formula, system, theory, remark, "log10 of the first-order rate constant for reaction of the adsorbed species, in s⁻¹, at 250 °C"
amorphous Al2O3 with 7.2 OH per nm², "reaction APTES → C9H22NO3Si* + H* (by N-H scission; APTES = (3-aminopropyl)triethoxysilane), 1.11 nm² cell, gas at 10 Pa", transition-state theory on optB88-vdW//r2SCAN+rVV10, r2SCAN+rVV10 missed its lab check on sticking probabilities; crowded by its periodic images; one patch of a glass that a learned potential made; the slab has a lower form; with estimated vibrations, -2.1
amorphous SiO2 with 4.1 OH/nm², "reaction O-H* + AlMe2(OiPr) → O-AlMe(OiPr)* + CH4 (AlMe2(OiPr) = isopropoxodimethylaluminium) at a full inhibitor layer of bis(dimethylamino)dimethylsilane (bound by SiMe2(NMe2)2 + H* → SiC4H12N* + C2H7N; 2.1 per nm²), less one molecule per cell,, 1.45 nm² supercell, gas pressure 10 Pa", transition-state theory on HSE06-D3(BJ)//r2SCAN+rVV10, not checked against measurements; one patch of a glass that a learned potential made; the reference layer relaxed to a lower form; the slab has a lower form; with estimated vibrations, 0.7